Calculated properties

1. MgNiW2O8 (P1), at 300 K: r²SCAN+U lattice thermal conductivity κ_L of an individual 100 nm crystallite along the a axis 4.1 W/(m K), lattice contribution to the thermal conductivity along b within one grain of size 100 nm 3.6 W/(m K), grain-interior phonon thermal conductivity parallel to c at 100 nm grain size 2.8 W/(m K)
2. SrPd4O8 (R-3m), 300 K: r²SCAN lattice thermal conductivity κ_L of an individual 100 nm crystallite along the a axis 8.5 W/(m K), lattice contribution to the thermal conductivity along b within one grain of size 100 nm 8.5 W/(m K), grain-interior phonon thermal conductivity parallel to c at 100 nm grain size 2.3 W/(m K)
3. diopside (CaMgSi2O6) (C2/c), 300 K: r²SCAN lattice thermal conductivity κ_L of an individual 100 nm crystallite along the a axis 4.8 W/(m K), lattice contribution to the thermal conductivity along b within one grain of size 100 nm 4.0 W/(m K), grain-interior phonon thermal conductivity parallel to c at 100 nm grain size 8.2 W/(m K)
4. CuAlP2Se6 (R3), 300 K: r²SCAN+rVV10 lattice thermal conductivity κ_L of an individual 100 nm crystallite along the a axis 1.9 W/(m K), lattice contribution to the thermal conductivity along b within one grain of size 100 nm 1.9 W/(m K), grain-interior phonon thermal conductivity parallel to c at 100 nm grain size 0.44 W/(m K)
5. Sr3Al3N5 (P-1), 600 K: r²SCAN lattice thermal conductivity κ_L of an individual 100 nm crystallite along the a axis 2.2 W/(m K), lattice contribution to the thermal conductivity along b within one grain of size 100 nm 2.1 W/(m K), grain-interior phonon thermal conductivity parallel to c at 100 nm grain size 2.5 W/(m K)
6. La2Zr2O7 (C2/m), 300 K: r²SCAN lattice thermal conductivity κ_L of an individual 100 nm crystallite along the a axis 3.9 W/(m K), lattice contribution to the thermal conductivity along b within one grain of size 100 nm 3.1 W/(m K), grain-interior phonon thermal conductivity parallel to c at 100 nm grain size 3.4 W/(m K)
7. SrV2(P2O7)2 (P-1), 300 K: r²SCAN+U lattice thermal conductivity κ_L of an individual 100 nm crystallite along the a axis 2.6 W/(m K), lattice contribution to the thermal conductivity along b within one grain of size 100 nm 2.5 W/(m K), grain-interior phonon thermal conductivity parallel to c at 100 nm grain size 2.0 W/(m K)
8. 2H-WS2 (P63/mmc), at 600 K: r²SCAN+rVV10 lattice thermal conductivity κ_L of an individual 100 nm crystallite along the a axis 36 W/(m K), lattice contribution to the thermal conductivity along b within one grain of size 100 nm 36 W/(m K), grain-interior phonon thermal conductivity parallel to c at 100 nm grain size 0.56 W/(m K)
9. GaAlS3 (Cc), 600 K: r²SCAN lattice thermal conductivity κ_L of an individual 100 nm crystallite along the a axis 2.4 W/(m K), lattice contribution to the thermal conductivity along b within one grain of size 100 nm 1.9 W/(m K), grain-interior phonon thermal conductivity parallel to c at 100 nm grain size 3.1 W/(m K)
10. Mg2Pd3O8 (C2/m), 300 K: r²SCAN lattice thermal conductivity κ_L of an individual 100 nm crystallite along the a axis 6.1 W/(m K), lattice contribution to the thermal conductivity along b within one grain of size 100 nm 18 W/(m K), grain-interior phonon thermal conductivity parallel to c at 100 nm grain size 18 W/(m K)
11. La2CuInS5 (Pnma), at 300 K: r²SCAN lattice thermal conductivity κ_L of an individual 100 nm crystallite along the a axis 0.82 W/(m K), lattice contribution to the thermal conductivity along b within one grain of size 100 nm 1.5 W/(m K), grain-interior phonon thermal conductivity parallel to c at 100 nm grain size 0.75 W/(m K)
12. Sr3Rh2O6 (R-3c), 300 K: r²SCAN lattice thermal conductivity κ_L of an individual 100 nm crystallite along the a axis 2.8 W/(m K), lattice contribution to the thermal conductivity along b within one grain of size 100 nm 2.8 W/(m K), grain-interior phonon thermal conductivity parallel to c at 100 nm grain size 5.6 W/(m K)
13. Ga2Te2S (Cc), 300 K: r²SCAN+rVV10 lattice thermal conductivity κ_L of an individual 100 nm crystallite along the a axis 1.2 W/(m K), lattice contribution to the thermal conductivity along b within one grain of size 100 nm 1.0 W/(m K), grain-interior phonon thermal conductivity parallel to c at 100 nm grain size 1.7 W/(m K)
14. BaAl2S4 (Cccm), 300 K: r²SCAN+rVV10 lattice thermal conductivity κ_L of an individual 100 nm crystallite along the a axis 6.9 W/(m K), lattice contribution to the thermal conductivity along b within one grain of size 100 nm 2.0 W/(m K), grain-interior phonon thermal conductivity parallel to c at 100 nm grain size 1.7 W/(m K)
15. Sr3TeS2 (P-3m1), at 600 K: r²SCAN+rVV10 lattice thermal conductivity κ_L of an individual 100 nm crystallite along the a axis 1.8 W/(m K), lattice contribution to the thermal conductivity along b within one grain of size 100 nm 1.8 W/(m K), grain-interior phonon thermal conductivity parallel to c at 100 nm grain size 1.7 W/(m K)
16. Zn2Ge2AsP3 (C2), 600 K: r²SCAN lattice thermal conductivity κ_L of an individual 100 nm crystallite along the a axis 5.3 W/(m K), lattice contribution to the thermal conductivity along b within one grain of size 100 nm 5.3 W/(m K), grain-interior phonon thermal conductivity parallel to c at 100 nm grain size 5.7 W/(m K)
17. Li2ZnW2O8 (P-1), 300 K: r²SCAN lattice thermal conductivity κ_L of an individual 100 nm crystallite along the a axis 2.7 W/(m K), lattice contribution to the thermal conductivity along b within one grain of size 100 nm 2.4 W/(m K), grain-interior phonon thermal conductivity parallel to c at 100 nm grain size 2.5 W/(m K)
18. Bi2FePd3O8 (P-1), 300 K: r²SCAN+U (remark: metallic, and in good metals electrons carry most of the heat; the lattice part leaves out scattering by electrons, so may be too high) lattice thermal conductivity κ_L of an individual 100 nm crystallite along the a axis 2.5 W/(m K), lattice contribution to the thermal conductivity along b within one grain of size 100 nm 3.5 W/(m K), grain-interior phonon thermal conductivity parallel to c at 100 nm grain size 3.1 W/(m K)
19. SrTb2S4 (Pnma), at 300 K: r²SCAN lattice thermal conductivity κ_L of an individual 100 nm crystallite along the a axis 0.87 W/(m K), lattice contribution to the thermal conductivity along b within one grain of size 100 nm 2.5 W/(m K), grain-interior phonon thermal conductivity parallel to c at 100 nm grain size 1.2 W/(m K)
20. YMgInS4 (Imma), 300 K: r²SCAN lattice thermal conductivity κ_L of an individual 100 nm crystallite along the a axis 3.2 W/(m K), lattice contribution to the thermal conductivity along b within one grain of size 100 nm 3.5 W/(m K), grain-interior phonon thermal conductivity parallel to c at 100 nm grain size 2.7 W/(m K)
21. Ca2SnVO6 (P2_1/c), 600 K: r²SCAN+U lattice thermal conductivity κ_L of an individual 100 nm crystallite along the a axis 2.9 W/(m K), lattice contribution to the thermal conductivity along b within one grain of size 100 nm 2.9 W/(m K), grain-interior phonon thermal conductivity parallel to c at 100 nm grain size 3.0 W/(m K)
22. AgInSiSe4 (I-4), 600 K: r²SCAN+rVV10 lattice thermal conductivity κ_L of an individual 100 nm crystallite along the a axis 0.53 W/(m K), lattice contribution to the thermal conductivity along b within one grain of size 100 nm 0.53 W/(m K), grain-interior phonon thermal conductivity parallel to c at 100 nm grain size 0.60 W/(m K)
23. CaYO(BO3) (Pnma), 600 K: r²SCAN lattice thermal conductivity κ_L of an individual 100 nm crystallite along the a axis 1.7 W/(m K), lattice contribution to the thermal conductivity along b within one grain of size 100 nm 3.1 W/(m K), grain-interior phonon thermal conductivity parallel to c at 100 nm grain size 1.9 W/(m K)
24. MgBe2P2 (P-3m1), 300 K: r²SCAN lattice thermal conductivity κ_L of an individual 100 nm crystallite along the a axis 11 W/(m K), lattice contribution to the thermal conductivity along b within one grain of size 100 nm 11 W/(m K), grain-interior phonon thermal conductivity parallel to c at 100 nm grain size 7.8 W/(m K)